{"compound": "In3P2As", "space_group": "Pm", "system": "neutral In interstitial, 24-atom cell", "method": "PBEsol+D3(BJ)", "computed HOMO-LUMO energy gap ΔEHL [eV]": 0.000}
{"compound": "Ba2CdBi2", "space_group": "Cmc21", "method": "DFT (PBEsol)", "formation energy from the elements [eV/atom]": -0.8}